Computed values

According to r²SCAN, ThCr2Si2-type SmNi2As2 has an unscreened Drude plasma energy of 4.43 eV, a minimum unscreened plasma energy over polarizations of 4.17 eV, a ħω of the lowest plasmon of 17.37 eV, a plasmonic quality factor −ε1/ε2 at 633 nm of 0.07, a fraction of incident sunlight absorbed by an opaque specimen of 45 % and a visible light transmittance of a 10 nm film of 33 %.
At the r²SCAN level, BaPd4Ga4 (space group No. 87) shows an unscreened Drude plasma energy of 4.23 eV, a minimum unscreened plasma energy over polarizations of 4.14 eV, a ħω of the lowest plasmon of 11.43 eV, a plasmonic quality factor −ε1/ε2 at 633 nm of 0.60, a fraction of incident sunlight absorbed by an opaque specimen of 37 % and a visible light transmittance of a 10 nm film of 36 %.
According to r2SCAN+rVV10 shifted to the HSE06 gap, C14H13BrClN3O3 (space group P-1) has a refractive index at 589 nm in a direction 25° from the a axis of 1.55, a refractive index at 589 nm in a direction 23° from the b axis of 1.99 and a principal index of refraction at λ = 589 nm with vibration direction 35° from c of 2.24.
At the r2SCAN+rVV10 shifted to the HSE06 gap level, C10H9F3N2O (space group No. 4) shows a long-wavelength refractive index of 1.74, an electronic dielectric constant of 3.04, a 589 nm refractive index of 1.81, a Δn(λ → ∞) of 0.397, a birefringence at 589 nm of 0.505 and an Abbe coefficient of 14.
According to r²SCAN, ErPtIn (space group No. 189) has an interband contribution to ε2 at 3 eV of 12 and an interband contribution to ε2 at 5 eV of 8.3.
According to r²SCAN, PuH2CP2O6 (space group No. 12) has a DOS effective mass md* of the conduction band of 14 m0, an effective density of states in the conduction band at room temperature of 1.4e+21 cm^-3, an energy offset of the next same-spin conduction band of 0.00 eV, an exchange splitting between the conduction band minima of the two spin channels of 1.05 eV, a hole effective mass of 11 m0 and a hole DOS mass mdh of 5.7 m0.
According to r²SCAN, PrOs4As12 (space group No. 204) has an Os–As nearest-neighbor distance of 2.46 Å and a Pr–As nearest-neighbor distance of 3.25 Å.
At the r2SCAN+rVV10 level, Fr4AlSbCl12 (space group No. 123) shows a theoretical VBM–CBM gap of 0.97 eV.
According to r²SCAN, LuAuIn (space group P-62m) has a 400–700 nm absorption cross section per volume of a sphere in water in the small-particle limit of 15 μm²/μm³ and a 700–1350 nm absorption cross section per volume of a sphere in water in the small-particle limit of 3.2 μm²/μm³.
At the r2SCAN+U+rVV10 level, RbMgCo2Br8 (space group No. 2) shows a Co–Br nearest-neighbor distance of 2.38 Å, a Mg–Br nearest-neighbor distance of 2.65 Å and a Rb–Br nearest-neighbor distance of 3.67 Å.
At the r2SCAN+rVV10 level, KTbS2 (space group No. 166) shows a Pugh ratio (K/G) of 1.54, a longitudinal acoustic velocity of 4.68 km/s, a shear wave velocity of 2.76 km/s, a vm of 3.06 km/s, a θD of 309 K and a minimum lattice thermal conductivity of 0.65 W/m·K.
At the r2SCAN+U level, Sr2Fe2(PO4)3F2 (space group P-1) shows an electron effective mass of 5.30 m0.